DFT results

ωB97X-D3(BJ) predicts that gaseous Te(NH2)(OtBu)⁺ (doublet, cation of: amido(tert-butoxo)tellurium) has a Hirshfeld atomic charge of Te of 0.75 e, a q_Hirshfeld(NH2 ligand) of 0.12 e, a net charge on the t-BuO group from Hirshfeld population analysis of 0.12 e, a Hirshfeld spin population on the Te atom of 0.66, a Hirshfeld Nα − Nβ for the amido ligand of 0.21 and a Hirshfeld spin on the OC(CH3)3 fragment of 0.13.